DFT results

* Al adatom on Al-terminated L12 Al3Sc(210), ideal surface with the energetically preferred termination: r²SCAN + transition-state theory with r²SCAN vibrations (remark: this method missed its lab check on pure metals' adatoms; the barrier is too low for transition-state theory; this ideal face wouldn't be stable in equilibrium) log10 of the single-defect diffusivity in the [001] direction in cm² s⁻¹ at 300 °C -3.7
* Ta adatom on the Si-terminated Ta2Si(211) surface (CuAl2 structure), most stable of the surface-atom displacements tried in the original surface cell: RPBE + transition-state theory with r²SCAN vibrations (remark: the same calculation in r2SCAN missed its lab check on pure metals' adatoms; this form of the face wouldn't be stable in equilibrium) log10 of the single-defect diffusivity in the [-111] direction in cm² s⁻¹ at 300 °C -13.9, log₁₀ δD (surface mass transport, cm³/s, 100 °C, along [-111], stoichiometric) -38.2, log₁₀ δD (surface mass transport, cm³/s, 300 °C, along [-111], stoichiometric) -28.5, log₁₀ δD (surface mass transport, cm³/s, 400 °C, along [-111], stoichiometric) -25.8
* Al3Zr (space group No. 139), complex of one Zr atom on an Al site and one Al vacancy, ZrAl3 prototype, tI16: PBEsol + transition-state theory with r²SCAN vibrations (remark: the same calculation in r2SCAN missed its lab check on diffusion in compounds; may not be converged with the cell's size) base-10 logarithm of the c-axis defect diffusivity in cm²/s at 300 °C -20.9
* CuAl(001) surface Cu vacancy (C2/m, Al/Cu-terminated), cut: ideal, termination: lowest energy, cell angle β: 125°: RPBE + transition-state theory with r²SCAN vibrations (remark: the same calculation in r2SCAN missed its lab check on pure metals' adatoms) log10 of the single-defect diffusivity in the [0-10] direction in cm² s⁻¹ at 300 °C -7.3, log₁₀ δD (surface mass transport, cm³/s, 100 °C, along [0-10], stoichiometric) -20.4, log₁₀ δD (surface mass transport, cm³/s, 300 °C, along [0-10], stoichiometric) -16.8, log₁₀ δD (surface mass transport, cm³/s, 400 °C, along [0-10], stoichiometric) -15.8
* Al2Cu (space group No. 140), V(Al): RPBE + transition-state theory with r²SCAN vibrations (remark: the same calculation in r2SCAN missed its lab check on diffusion in compounds) base-10 logarithm of the c-axis defect diffusivity in cm²/s at 300 °C -7.1